Formula; Symmetry; Theory; Calculated smallest direct gap from G0W0 with spin-orbit coupling [eV]; Calculated G₀W₀+SOC gap difference Eg(direct) − Eg(fundamental) [eV]
Ga2TeSe; P-6m2; G0W0@r2SCAN (with r2SCAN's spin-orbit coupling added); 1.13; 0.00
Cd3BeS4; I-42m; G0W0@r2SCAN (with r2SCAN's spin-orbit coupling added); 3.03; 0.00